Q: What does r2SCAN give for a Ga atom (bonded to 4 O; 3.87 Å from the defect) at an O vacancy (charge +2; the missing O was bonded to 1 In, 1 Ga and 2 Zn; nearest metals Zn at 2.4 Å, In at 2.5 Å, Zn at 2.7 Å, Zn at 2.9 Å and Ga at 3.0 Å) in non-crystalline In–Ga–Zn oxide with [In]:[Ga]:[Zn] = 1:1:2 (remark: such values missed their lab check; a learned potential made the glass; includes a lasting rearrangement of the glass; the sign means little, as η is near 1)?
A: The gallium-71 quadrupolar coupling C_Q is 14.8 MHz and the quadrupolar asymmetry parameter ηQ is 0.95.

Q: What does r2SCAN with semicore states give for a Ga atom (bonded to 4 O at 1.82 to 1.98 Å) in low-density amorphous InGaZnO4 (4.75 g/cm³) (defect-free, quenched sample 2) (remark: such values missed their lab check; a learned potential made the glass)?
A: The gallium-71 quadrupolar coupling C_Q is 28.9 MHz.

Task: estimate the HSE06 on r2SCAN geometries result for a Ga atom (bonded to 6 O; 3.80 Å from the defect) at an O vacancy holding one H (charge +1; as H on metal; the missing O was bonded to 1 In, 2 Ga and 1 Zn; nearest metals Ga at 1.8 Å, In at 2.0 Å, Ga at 2.5 Å, Zn at 2.6 Å and Ga at 3.7 Å) in non-crystalline In–Ga–Zn oxide with [In]:[Ga]:[Zn] = 1:2:1 (remark: such values missed their lab check; a learned potential made the glass).
Answer: gallium-71 quadrupolar coupling C_Q 17.5 MHz

Q: What does HSE06 on r2SCAN geometries give for a Ga atom (bonded to 5 O at 1.89 to 2.00 Å) in indium gallium oxide (amorphous, 3 In per 1 Ga) (defect-free, quenched sample 1) (remark: such values missed their lab check; a learned potential made the glass; the sign means little, as η is near 1)?
A: The gallium-71 quadrupolar coupling C_Q is 25.0 MHz.

Q: What does HSE06 on r2SCAN geometries give for a Ga atom (bonded to 5 O; 3.92 Å from the defect) at an O vacancy (charge 0; the missing O was bonded to 4 Ga; nearest metals Ga at 1.5 Å, Ga at 1.8 Å, Ga at 2.3 Å, Ga at 2.3 Å and Ga at 3.4 Å) in non-crystalline Ga2O3 (remark: such values missed their lab check; a learned potential made the glass)?
A: The gallium-71 quadrupolar coupling C_Q is 17.9 MHz.

Q: What does LAK on r2SCAN geometries give for a Ga atom (bonded to 5 O; 2.76 Å from the defect) at interstitial H (charge -1; as a hydroxyl; nearest metals Ga at 2.5 Å, In at 2.5 Å, Ga at 2.5 Å, Ga at 2.8 Å and In at 2.9 Å) in amorphous In-Ga oxide (In:Ga = 1:5) (remark: such values missed their lab check; a learned potential made the glass; metals trap two of the electrons, and in HSE06 such forms are almost never as stable as charge +1)?
A: The gallium-71 quadrupolar coupling C_Q is 22.3 MHz.

Q: What does LAK on r2SCAN geometries give for a Ga atom (bonded to 4 O; 3.61 Å from the defect) at interstitial H (charge +1; as a hydroxyl; nearest metals Ga at 2.3 Å, Zn at 2.4 Å, Ga at 3.3 Å, Zn at 3.3 Å and Zn at 3.4 Å) in amorphous In-Ga-Zn oxide (In:Ga:Zn = 1:3:2) (remark: such values missed their lab check; a learned potential made the glass)?
A: The gallium-71 quadrupolar coupling C_Q is -17.8 MHz.

Q: What does LAK on r2SCAN geometries give for a Ga atom (bonded to 4 O at 1.83 to 1.87 Å) in amorphous In-Ga-Zn oxide (In:Ga:Zn = 2:2:1) (defect-free, quenched sample 7) (remark: such values missed their lab check; a learned potential made the glass)?
A: The gallium-71 quadrupolar coupling C_Q is -7.8 MHz.

Q: What does LAK on r2SCAN geometries give for a Ga atom (bonded to 5 O; 2.82 Å from the defect) at an O vacancy holding one H (charge -1; as H on metal; the missing O was bonded to 3 Ga; nearest metals Ga at 1.8 Å, Ga at 1.9 Å, Ga at 2.3 Å, Zn at 3.1 Å and Zn at 3.2 Å) in gallium zinc oxide (amorphous, 1 Ga per 1 Zn) (remark: such values missed their lab check; a learned potential made the glass; metals trap two of the electrons, and in HSE06 such forms are almost never as stable as charge +1)?
A: The gallium-71 quadrupolar coupling C_Q is -20.0 MHz.

Q: What does LAK on r2SCAN geometries give for a Ga atom (bonded to 4 O; 3.80 Å from the defect) at an O vacancy (charge 0; the missing O was bonded to 2 In, 1 Ga and 1 Zn; nearest metals Zn at 1.5 Å, In at 1.9 Å, Ga at 2.5 Å, In at 2.6 Å and Zn at 3.1 Å) in non-crystalline In–Ga–Zn oxide with [In]:[Ga]:[Zn] = 2:1:2 (remark: such values missed their lab check; a learned potential made the glass)?
A: The gallium-71 quadrupolar coupling C_Q is -15.3 MHz.

Task: estimate the LAK on r2SCAN geometries result for a Ga atom (bonded to 4 O at 1.79 to 1.94 Å) (the lower in coupling of 2 such) in gallium zinc oxide (amorphous, 1 Ga per 5 Zn) (defect-free, quenched sample 2) (remark: such values missed their lab check; a learned potential made the glass).
Answer: gallium-71 quadrupolar coupling C_Q -22.7 MHz

Task: estimate the LAK on r2SCAN geometries result for a Ga atom (neighbours O at 1.79, 1.87 and 1.87 Å; H at 1.60 Å; nearest metal In at 3.04 Å; 1.6 Å from the defect) at an O vacancy holding one H (charge +1; as H on metal; the missing O was bonded to 2 In and 1 Ga; nearest metals Ga at 1.7 Å, In at 2.1 Å, In at 3.3 Å, In at 3.5 Å and Ga at 3.6 Å) in amorphous In-Ga-Zn oxide (In:Ga:Zn = 2:3:1) (remark: such values missed their lab check; a learned potential made the glass).
Answer: gallium-71 quadrupolar coupling C_Q -21.1 MHz and quadrupolar asymmetry parameter ηQ 0.76

Q: What does LAK on r2SCAN geometries give for a Ga atom (bonded to 4 O; to 5 O without the defect; 1.85 Å from the defect) at an O vacancy (charge 0; the missing O was bonded to 1 In and 2 Ga; nearest metals Ga at 1.6 Å, Ga at 1.8 Å, In at 2.2 Å, Ga at 3.2 Å and Ga at 3.5 Å) in indium gallium oxide (amorphous, 1 In per 2 Ga) (remark: such values missed their lab check; a learned potential made the glass)?
A: The gallium-71 quadrupolar coupling C_Q is 25.7 MHz.

Task: estimate the LAK on r2SCAN geometries result for a Ga atom (bonded to 5 O at 1.86 to 2.02 Å) in gallium zinc oxide (amorphous, 5 Ga per 1 Zn) (defect-free, quenched sample 1) (remark: such values missed their lab check; a learned potential made the glass).
Answer: gallium-71 quadrupolar coupling C_Q 15.2 MHz

Task: estimate the r2SCAN result for a Ga atom (bonded to 4 O; to 5 O without the defect; 3.73 Å from the defect) at an O vacancy holding one H (charge +1; as H on metal; the missing O was bonded to 2 In, 1 Ga and 1 Zn; nearest metals In at 1.8 Å, Zn at 2.2 Å, Ga at 2.2 Å, In at 2.5 Å and Zn at 3.4 Å) in amorphous In-Ga-Zn oxide (In:Ga:Zn = 1:3:6) (remark: such values missed their lab check; a learned potential made the glass; includes a lasting rearrangement of the glass).
Answer: gallium-71 quadrupolar coupling C_Q 26.3 MHz and quadrupolar asymmetry parameter ηQ 0.70

Q: What does LAK on r2SCAN geometries give for a Ga atom (bonded to 4 O at 1.82 to 1.88 Å) in non-crystalline In–Ga–Zn oxide with [In]:[Ga]:[Zn] = 3:1:2 (defect-free, quenched sample 7) (remark: such values missed their lab check; a learned potential made the glass; the sign means little, as η is near 1)?
A: The gallium-71 quadrupolar coupling C_Q is -12.7 MHz.

Task: estimate the HSE06 on r2SCAN geometries result for a Ga atom (bonded to 4 O and 1 H; to 5 O without the defect; 1.94 Å from the defect) at an O vacancy holding one H (charge -1; as H on metal; the missing O was bonded to 3 Ga; nearest metals Ga at 1.9 Å, Ga at 1.9 Å, Ga at 2.3 Å, Zn at 3.2 Å and Ga at 3.3 Å) in amorphous Ga-Zn oxide (Ga:Zn = 2:1) (remark: such values missed their lab check; a learned potential made the glass; metals trap two of the electrons, and in HSE06 such forms are almost never as stable as charge +1).
Answer: gallium-71 quadrupolar coupling C_Q 28.1 MHz

Q: What does HSE06 on r2SCAN geometries give for a Ga atom (bonded to 4 O; 1.64 Å from the defect) at an O vacancy (charge +2; the missing O was bonded to 3 In and 1 Ga; nearest metals Ga at 1.6 Å, In at 2.1 Å, In at 2.5 Å, In at 2.8 Å and In at 3.3 Å) in non-crystalline In–Ga–Zn oxide with [In]:[Ga]:[Zn] = 4:1:1 (remark: such values missed their lab check; a learned potential made the glass)?
A: The gallium-71 quadrupolar coupling C_Q is 28.7 MHz.

Q: What does r2SCAN give for a Ga atom (bonded to 4 O; 3.28 Å from the defect) at interstitial H (charge -1; as H on metal; nearest metals Ga at 1.6 Å, In at 2.1 Å, Ga at 2.9 Å, Ga at 3.3 Å and Ga at 3.7 Å) in amorphous In-Ga-Zn oxide (In:Ga:Zn = 2:1:1) (remark: such values missed their lab check; a learned potential made the glass; usually not the lowest form at this charge; includes a lasting rearrangement of the glass)?
A: The gallium-71 quadrupolar coupling C_Q is 4.9 MHz and the quadrupolar asymmetry parameter ηQ is 0.40.

Task: estimate the LAK on r2SCAN geometries result for a Ga atom (bonded to 4 O and 1 H; to 5 O without the defect; 1.70 Å from the defect) at an O vacancy holding one H (charge -1; as H on metal; the missing O was bonded to 2 In and 2 Ga; nearest metals Ga at 2.0 Å, In at 2.1 Å, In at 2.2 Å, Ga at 2.2 Å and In at 3.5 Å) in non-crystalline In–Ga–Zn oxide with [In]:[Ga]:[Zn] = 3:2:1 (remark: such values missed their lab check; a learned potential made the glass; metals trap two of the electrons, and in HSE06 such forms are almost never as stable as charge +1).
Answer: gallium-71 quadrupolar coupling C_Q -10.0 MHz